P_i in Ag (silver) in Fm-3m, no. 225 was studied in r2SCAN + defect scattering theory, where its residual resistivity increase per at.% of defects, dilute limit equals 10.4 μΩ cm per at.%.
Within HSE06 on r2SCAN geometries, an H atom (of a hydroxyl; nearest O at 0.969 and 2.14 Å; its O has Ga at 1.98 Å (which has 5 O), In at 2.20 Å (6 O), Zn at 2.30 Å (5 O)) at interstitial H (charge +1; as a hydroxyl; nearest metals Zn at 2.5 Å, Ga at 2.5 Å, In at 2.6 Å, Zn at 2.6 Å and In at 2.9 Å) in amorphous InGaZnO4 (remark: such values missed their lab check, which had only other elements; a learned potential made the glass; includes a lasting rearrangement of the glass) is found to have a C_Q(²H) of 0.290 MHz and a quadrupolar asymmetry parameter η_Q of 0.03.